ZnBeGe2N4 (I-4), H(i)
functional: HSE06
charge-state transition level (+/-) referenced to the VBM: 3.23 eV
charge-state transition level (+/-) under the CBM: 0.59 eV